DFT results

hybrid DFT (HSE06) run on GaBAsSb (Pmm2, #25), neutral Sb on the Ga site, 32-atom supercell, referenced to the pure elements (remark: doubtful: it includes the strain energy of another functional's geometry) finished: E_form = 2.92 eV
BEEF-vdW run on ordered In₀.₅Ga₀.₁₂₅Al₀.₃₇₅P (Cm, #8), neutral P on the In site (site 2 of 3), 32-atom supercell, referenced to the pure elements (remark: doubtful: it includes the strain energy of another functional's geometry) finished: E_form = 1.95 eV